Calculated properties

compound  space group  method  remark  average electronic part of the relative permittivity  orientationally averaged refractive index in the long-wavelength limit
TeAsF  P3m1, no. 156  LDA  doubtful  12.29  3.506